First-principles data

Rh₂TbGe₂(105) (space group I4/mmm, no. 139) was studied in r²SCAN, where its work function equals 4.00 eV. Within r²SCAN, the tetragonal HfRhCu<sub>2</sub>(114) surface (space group I4/mmm) is found to have a work function of 4.30 eV. Within r2SCAN+rVV10, the orthorhombic Zr<sub>4</sub>SiC<sub>2</sub>(130) surface (space group Cmcm) is found to have a work function of 3.87 eV. Within r²SCAN, the (10-17) surface of Ti2TaMo2 (space group R-3m) is found to have a work function of 3.62 eV.